Calculated properties

Crystal, Functional, Remark, Theoretical band gap energy by the Tauc method [eV], Refractive index (633 nm)
amorphous Ti85Ta8Hf7 oxide, r²SCAN with HSE06's shift, a learned potential made the glass, 4.01, 2.370